First-principles data

Compound & Symmetry & Functional & Result \\
\hline
ScSiO & R-3m & MACE-MPA-0 (machine-learned potential) & enthalpy of formation -2.2 eV/atom \\
LaCuNb2O7Cl & P4/mmm & DFT-PBEsol & density of states within about 0.4 eV of the Fermi energy 0.170 states/eV per atom; near-E$_F$ spin polarization 2.80 %; largest atomic spin magnetic moment 0.279 μ_B \\